Calculated properties

According to r2SCAN shifted to the HSE06 gap, monoclinic SnAl$_{4}$S$_{7}$ in Pc has a refractive index at 589 nm (along b) of 2.31, a refractive index at 589 nm (at 6° from a) of 2.34 and a refractive index at 589 nm (nearly perpendicular to the ab plane) of 2.40.